DFT results

| crystal | system | theory | remark | result |
|---|---|---|---|---|
| amorphous indium gallium oxide with an atomic In:Ga ratio of 1:5 | O atom (bonded to 3 Ga; 2.62 Å from the defect) at an O vacancy holding one H (charge +1; as H on metal; the missing O was bonded to 3 Ga; nearest metals Ga at 1.9 Å, Ga at 2.1 Å, Ga at 2.3 Å, In at 3.0 Å and Ga at 3.4 Å) | r2SCAN | not checked against measurements; a learned potential made the glass; without the cell's charged background, about 0.2 eV higher per unit of positive charge; with the core hole its sign may differ | O 1s binding energy shift in the initial-state approximation, relative to the O mean in the pristine film 0.71 eV; defect-induced initial-state shift in the O 1s binding energy of the same atom 0.45 eV |
| O2 on amorphous SiO2 bearing 2.1 nm⁻² –OSi(CH3)3 and 2.1 nm⁻² OH | coverage 0.69 per nm², reacted: CH3O2 (with CH3 from the surface, on Si) | rev-vdW-DF2//r2SCAN+rVV10 | not checked against measurements; one small patch, and a learned potential made the glass; the surface is metastable, as it has a lower form; other products may be lower | reactive adsorption energy from the gas (negative if exothermic) -1.84 eV |
| CCHCHCC* → CHCHC* + C2* on Ru(10-15) | - | r2SCAN+rVV10//rev-vdW-DF2 | the same calculation in rev-vdW-DF2 missed its lab check | ETS − EIS, with the adsorbed reactant as initial state 0.95 eV |
| aqueous silicon nitride etch step in which water breaks the Si-N bond of the model cluster Si(NH2)3-NH2 with the help of ethylene diamine | 3 extra explicit H2O, [etchant] = 1 M, associative pathway | r2SCAN-D4/SMD//B3LYP-D4 | this method missed its lab check | relative Gibbs energy of the post-reaction complex (25 °C, separated reactants as zero) -40.5 kJ mol⁻¹ |
| loss of one H atom from adsorbed CH3CH(CH3)OH to the surface, forming CH3CH(CH3)O* and H*, on Si-terminated TiSi2 (C54) (111) | - | RPBE//rev-vdW-DF2 | - | ETS − EIS, with the adsorbed reactant as initial state 0.55 eV; transition-state level on the energy profile, with the gas-phase reactant as zero 0.61 eV |
| MoO2I + CH3I abstraction channel of the gas-phase MoO2I2 + CH3 reaction | - | transition-state theory with Eckart tunneling on ωB97M-V//ωB97X-D3(BJ) | not checked against measurements; part of the path wasn't followed, so the barrier may be higher | log₁₀ of the second-order rate constant (cm³ molecule⁻¹ s⁻¹) in the infinite-pressure limit at 100 °C -16.2; log₁₀ of the second-order rate constant (cm³ molecule⁻¹ s⁻¹) in the infinite-pressure limit at 200 °C -15.4; log₁₀ of the second-order rate constant (cm³ molecule⁻¹ s⁻¹) in the infinite-pressure limit at 300 °C -14.9; log₁₀ of the second-order rate constant (cm³ molecule⁻¹ s⁻¹) in the infinite-pressure limit at 400 °C -14.5 |
| the second transition state in the aqueous cleavage of the Si-Si bond of Si(SiH3)2(OH)-SiH3 (a cluster model of silicon) by HF2⁻ | no further explicit waters, etchant at 1 mol/L, associative path; at this point: Si-Si breaks and 2 H transfers | ωB97M-V/SMD//B3LYP-D4 | - | Wiberg bond order between the central Si and the leaving Si 0.07; central Si atomic charge (IAO) 1.11 e; intrinsic atomic orbital (IAO) charge of the departing silicon -0.25 e |
| bare (110) face of molybdenum | MoOCl4 adsorbed on a full inhibitor layer of acetic acid (bound by AcOH → C2H3O* + O* + ½ H2; 3.9 per nm²), 1.54 nm² supercell | r2SCAN+rVV10 | - | shortest distance from the molecule's Cl to the surface's Mo 2.61 Å; height of the precursor Mo atom above the topmost heavy atom of the undisturbed layer 0.9 Å; Q_Bader(adsorbate) -0.79 e |
| anatase titanium dioxide | zirconium incorporated on the titanium sublattice | r2SCAN | this charge state isn't settled | zirconium Bader net charge at a total defect charge of +2 2.69 e |
| the gas-phase ion-pair formation e⁻ + HCl → Cl⁻ + H⁺ + e⁻ | - | ωB97M-V//ωB97X-D3(BJ) | not checked against measurements | thermodynamic threshold (T = 0 K) 14.26 eV |
| N on O's site in amorphous Ga-Zn oxide (Ga:Zn = 1:1) | at an O site originally bonded to Ga at 1.91 Å, Zn at 1.98 Å, Zn at 2.00 Å, Zn at 2.02 Å | DD-PBE0 | a learned potential made the glass; not checked against measurements, and a related check on crystals missed; a single hole may be bound too weakly; one site in one model | donor ionization energy (1+/0) 1.23 eV; acceptor level (0/1-) below Ec 1.57 eV; donor level (1+/0) above Ev 2.58 eV; acceptor ionization energy (0/1-) 2.25 eV |
| otherwise H-covered Si(001)-2×1 | band of the Ge-H stretch of GeH bonded to three Si (one mode per cell) at the reacting site after the step Cl* + H* → HCl(g) (with one atom from each of two neighbouring top atoms that aren't dimerised (SiH-Cl and GeH-H); each site atom also has an outer H), 2.4 nm² cell | rev-vdW-DF2 | the product may have lower forms | d_avg of the bonds involved in the stretching mode 1.553 Å |